When ordered InSb₀.₂₅P₀.₇₅ in P4̄3m (+4.5% (001) biaxial strain, out-of-plane dimension fixed) is calculated with PET-OMAD-S (machine-learned potential), the E_strain is 39.32 meV per atom and the average in-plane normal stress (+ tensile, − compressive) is 4.593 GPa.

We ran LDA on CsRbSnF₆ in P3m1 (-1% (101̄0) biaxial strain) and found that its E_strain is 0.692 meV per atom and its average in-plane normal stress (+ tensile, − compressive) is -0.704 GPa.

We ran GFN1-xTB (tight binding) on B3 AlAs (+2.4% [001] uniaxial strain) and found that its E_strain is 1.934 meV per atom and its longitudinal stress in uniaxial tension (+) or compression (−) is 1.279 GPa.

We ran PET-MAD-S 1.6 (machine-learned potential) on ZrWMo4N6 in P3m1 (-2.4% uniaxial strain along [1-100]) and found that its E_strain is 6.688 meV per atom and its longitudinal stress in uniaxial tension (+) or compression (−) is -8.765 GPa.

When ordered Cd₀.₅Zn₀.₅O in P4̄m2 ([100] axis strained by +1.5%, remaining dimensions unchanged) is calculated with CHGNet 0.3.0 (machine-learned potential), the E_strain is 1.499 meV per atom and the longitudinal stress in uniaxial tension (+) or compression (−) is 2.238 GPa.

We ran PET-OMAD-S (machine-learned potential) on ordered Sc₀.₈₇₅In₀.₁₂₅N in C2/m (+1.5% [010] uniaxial strain) and found that its E_strain is 2.508 meV per atom and its longitudinal stress in uniaxial tension (+) or compression (−) is 4.596 GPa.

We ran MACE-MPA-0 (machine-learned potential) on ordered W₀.₅Mo₀.₅N in P3̄m1 (+2.4% (101̄0) biaxial strain) and found that its E_strain is 28.32 meV per atom and its average in-plane normal stress (+ tensile, − compressive) is 18.20 GPa.

We ran r²SCAN on Cd₆TeS₃Se₂ in Cm (-1% (001) biaxial strain) and found that its E_strain is 1.151 meV per atom and its average in-plane normal stress (+ tensile, − compressive) is -0.659 GPa.

We ran LDA on ferroelectric orthorhombic HfO₂ (+0.75% (001) biaxial strain) and found that its E_strain is 1.902 meV per atom and its average in-plane normal stress (+ tensile, − compressive) is 3.757 GPa.

We ran Tersoff (force field) on 8H-SiC ([112̄0] axis strained by +1.5%, remaining dimensions unchanged) and found that its E_strain is 3.471 meV per atom and its longitudinal stress in uniaxial tension (+) or compression (−) is 7.088 GPa.

We ran GGA-PBE on Bi₇Sb in R3m (+2% [0001] uniaxial strain) and found that its E_strain is 0.960 meV per atom and its longitudinal stress in uniaxial tension (+) or compression (−) is 0.429 GPa.

We ran GGA-PBE on ordered Ga₀.₇₅Al₀.₂₅As in P3m1 ([0001] axis strained by +1.5%, remaining dimensions unchanged) and found that its E_strain is 2.139 meV per atom and its longitudinal stress in uniaxial tension (+) or compression (−) is 1.991 GPa.

We ran GGA-PBEsol on PNbS₄ in I4̄ (-2% (001) biaxial strain) and found that its E_strain is 0.593 meV per atom and its average in-plane normal stress (+ tensile, − compressive) is -0.197 GPa.

We ran PET-MAD-S 1.6 (machine-learned potential) on wurtzite GaN (+3% (112̄0) biaxial strain, out-of-plane dimension fixed) and found that its E_strain is 27.57 meV per atom and its average in-plane normal stress (+ tensile, − compressive) is 12.17 GPa.

When WMoS₃Se in P3m1 (-1.5% (0001) biaxial strain) is calculated with PBE+D3(BJ), the E_strain is 7.142 meV per atom and the average in-plane normal stress (+ tensile, − compressive) is -4.369 GPa.

When a two-dimensional structure of ordered As₂Se₁.₅S₁.₅ (+2% uniaxial strain along the shortest lattice vector) is calculated with PET-OMAD-S (machine-learned potential) (remark: doubtful: it relaxed to a cell whose proportions differ from the given one's by over 8%), the E_strain is 0.532 meV per atom and the in-plane uniaxial stress (+ tensile, − compressive) is 0.171 N/m.

When ordered In₀.₅Ga₀.₅N in P4̄m2 (-3% (001) biaxial strain) is calculated with SevenNet-0 (machine-learned potential), the E_strain is 14.05 meV per atom and the average in-plane normal stress (+ tensile, − compressive) is -5.532 GPa.

We ran MACE-MPA-0 (machine-learned potential) on TaW2N3 in Amm2 (+3% biaxial strain in the (100) plane) and found that its E_strain is 37.79 meV per atom and its average in-plane normal stress (+ tensile, − compressive) is 17.58 GPa.

When ordered NbAs₀.₂₅P₀.₇₅ in C2 (+3% shear, axes [001] and [010]) is calculated with r²SCAN, the E_strain is 4.778 meV per atom and the σ_shear is 3.180 GPa.

We ran GGA-PBEsol on Ba₃HfZr₂O₉ in Cmmm (+1.5% (001) biaxial strain) and found that its E_strain is 6.891 meV per atom and its average in-plane normal stress (+ tensile, − compressive) is 5.131 GPa.

When scheelite ThGeO₄ (+1.5% (001) biaxial strain, out-of-plane dimension fixed) is calculated with r²SCAN, the E_strain is 7.876 meV per atom and the average in-plane normal stress (+ tensile, − compressive) is 6.390 GPa.

We ran SevenNet-0 (machine-learned potential) on Au2Cu2In3Sn in Pmm2 (-0.5% biaxial strain in the (001) plane) and found that its E_strain is 0.136 meV per atom and its average in-plane normal stress (+ tensile, − compressive) is -0.220 GPa.

When Ga₂Al₂SbPAs₂ in Aem2 (-4.5% (010) biaxial strain) is calculated with WC, the E_strain is 44.52 meV per atom and the average in-plane normal stress (+ tensile, − compressive) is -6.605 GPa.

We ran PET-OMat-S (machine-learned potential) on Mg2CdZn3O6 in Pmmm (+0.8% biaxial strain in the (001) plane) and found that its E_strain is 1.211 meV per atom and its average in-plane normal stress (+ tensile, − compressive) is 2.245 GPa.